Q: What does GGA-PBEsol give for HfTaZr (Imma, No. 74)?
A: The ρ is 12.05 g/cm3, the mean nearest-neighbour (NN) spacing is 2.894 Å, the a is 5.329 Å, the unit-cell edge length b is 5.732 Å, the unit-cell parameter c is 8.132 Å and the closest interatomic contact involving tantalum is 2.665 Å.

Task: estimate the r²SCAN result for Zr₆MnAu (Cmmm, No. 65).
Answer: ρ 8.089 g/cm3 and mean nearest-neighbour (NN) spacing 2.883 Å

Q: What does r²SCAN give for Au₃Sb (Pm3̄m, No. 221)?
A: The ρ is 15.22 g/cm3, the mean nearest-neighbour (NN) spacing is 3.018 Å, the a is 4.268 Å and the average of the 12 shortest interatomic distances from the Au site is 3.018 Å.

Q: What does HSE06+D3 give for CSe2 (Pbcn)?
A: The ρ is 2.749 g/cm3, the mean nearest-neighbour (NN) spacing is 1.687 Å, the a is 6.308 Å, the unit-cell edge length b is 8.321 Å, the unit-cell parameter c is 7.822 Å and the average distance from the Se site to the atoms in its nearest-neighbour shell is 1.687 Å.

Task: estimate the r²SCAN result for In4NP2As (P3m1).
Answer: ρ 5.343 g/cm3, mean nearest-neighbour (NN) spacing 2.425 Å, a 4.053 Å, unit-cell parameter c 26.66 Å and average distance from the In site to the atoms in its nearest-neighbour shell 2.487 Å

Q: What does GGA-PBEsol give for LiLa₂AgO₂S₂ (P4̄m2, No. 115)?
A: The ρ is 5.795 g/cm3, the mean nearest-neighbour (NN) spacing is 2.443 Å, the a is 4.003 Å, the unit-cell parameter c is 8.740 Å and the average of the 4 shortest interatomic distances from the Ag site is 2.535 Å.

Task: estimate the r²SCAN result for HfVN₂ (Pmmn, No. 59) (remark: not the ground state; doubtful).
Answer: ρ 10.41 g/cm3, mean nearest-neighbour (NN) spacing 2.110 Å, a 3.089 Å, unit-cell edge length b 4.349 Å, unit-cell parameter c 6.112 Å and average of the 6 shortest interatomic distances from the V site 2.160 Å

Q: What does r²SCAN give for Lu2ScNbO7 (Cmcm)?
A: The ρ is 7.388 g/cm3, the mean nearest-neighbour (NN) spacing is 2.064 Å, the a is 10.34 Å, the unit-cell edge length b is 7.199 Å, the unit-cell parameter c is 7.243 Å and the average of the 8 shortest interatomic distances from the Sc site is 2.426 Å.